DFT results

When FePt$_3$ (P4/mmm, #123) ((001) biaxial strain, ε = +0.75%) is calculated with CHGNet 0.3.0 (machine-learned potential), the E(ε) − E(0) is 0.699 meV per atom and the average of the two in-plane principal stresses (tension taken as positive) is 0.996 GPa.
When Ta$_2$NbGe$_6$ (C222, #21) ((010) biaxial strain, ε = +1%) is calculated with PET-OMat-S (machine-learned potential), the E(ε) − E(0) is 3.176 meV per atom and the average of the two in-plane principal stresses (tension taken as positive) is 3.131 GPa.